Simulation summary

rubidium copper fluoride (Rb2CuF6) in I4/mmm, no. 139 was studied in DFT-r2SCAN, where its energy of formation equals -2.21 eV per atom.